We ran r²SCAN on Mg4NbRh5 (P4/mmm) and found that its computed electronic band gap is 0.00 eV.